reaction Mo((CH3)3CN)2Cl2* → Mo((CH3)3CN)2Cl* + Cl* on Mo(110) precovered with 11.4 O per nm², 1.75 nm² of surface per periodic cell | rev-vdW-DF2 (remark: this method missed its lab check on clean surfaces' barriers; the layer has a lower arrangement that the search missed; the barrier may be too high, as the path starts above the reactants' lowest state; the layer rearranges into a higher form than its reference, and a lower one may exist; the clean surface's value is doubtful) | coverage-induced shift of the transition-state energy from its clean-surface value, both relative to the gas phase 4.25 eV
splitting of surface-bound (CH3)2NNH2 into surface-bound CH3N(CH2)NH2 and H on the ruthenium (0001) surface already carrying 1.9 cyclopentadienyl ligands per square nanometer, 1.59 nm² of surface per periodic cell | optB88-vdW//rev-vdW-DF2 (remark: the same calculation in rev-vdW-DF2 missed its lab check on clean surfaces' barriers; the clean surface's cell may differ in width) | coverage-induced shift of the transition-state energy from its clean-surface value, both relative to the gas phase 0.59 eV
CH3CH2OH* → CH3CH2O* + H* on Rh(111) already carrying 3.0 × 10¹⁴ CH2CHCH2/cm², 1.01 nm² of surface per periodic cell | optB88-vdW//rev-vdW-DF2 (remark: the same calculation in rev-vdW-DF2 missed its lab check on clean surfaces' barriers; it binds differently on the clean surface) | coverage-induced shift of the transition-state energy from its clean-surface value, both relative to the gas phase -0.01 eV
WOF4* dissociation into WOF3* and F* on the Si-terminated (112) surface of tetragonal WSi2 with 6.4 preadsorbed Cl atoms per nm², 1.24 nm² of surface per periodic cell | RPBE//rev-vdW-DF2 (remark: the layer has a lower arrangement that the search missed; the surface itself rearranges; may include a further rebuilding of the surface; it binds differently on the clean surface; the clean surface's value is doubtful) | coverage-induced shift of the transition-state energy from its clean-surface value, both relative to the gas phase 0.80 eV
reaction Ni(EtCp)2* → Ni(EtCp)* + (EtCp)* on Al/Ni-terminated NiAl(110) precovered with 11.0 H per nm², 1.64 nm² of surface per periodic cell | rev-vdW-DF2 (remark: this method missed its lab check on clean surfaces' barriers; the clean surface's value is doubtful) | coverage-induced shift of the transition-state energy from its clean-surface value, both relative to the gas phase 0.01 eV
reaction Ir(MeCp)(chd)* → Ir(MeCp)* + chd* on Ir(211) precovered with 1.6 (MeCp) per nm², 1.82 nm² cell, chd: 1,3-cyclohexadiene | optB88-vdW//rev-vdW-DF2 (remark: the same calculation in rev-vdW-DF2 missed its lab check on clean surfaces' barriers; the clean surface's value is doubtful) | coverage-induced shift of the transition-state energy from its clean-surface value, both relative to the gas phase 2.48 eV
reaction Ni(CH2CHCH2)(Cp)* → Ni(CH2CHCH2)* + (Cp)* on Si-terminated NiSi2(111) precovered with 5.2 I per nm², 1.15 nm² of surface per periodic cell | r²SCAN+rVV10//rev-vdW-DF2 (remark: the same calculation in rev-vdW-DF2 missed its lab check on clean surfaces' barriers; DFT didn't follow the whole path; it binds differently on the clean surface; the clean surface's value is doubtful) | coverage-induced shift of the transition-state energy from its clean-surface value, both relative to the gas phase 1.14 eV
MoOCl4* dissociation into MoCl4* and O* on the Si-terminated (112) surface of tetragonal MoSi2 with 7.3 preadsorbed H atoms per nm², 1.24 nm² of surface per periodic cell | optB88-vdW//rev-vdW-DF2 (remark: the same calculation in rev-vdW-DF2 missed its lab check on clean surfaces' barriers; the barrier may be too high, as the path starts above the reactants' lowest state; the surface itself rearranges; the layer rearranges into a higher form than its reference, and a lower one may exist; the clean surface's value is doubtful) | coverage-induced shift of the transition-state energy from its clean-surface value, both relative to the gas phase 1.59 eV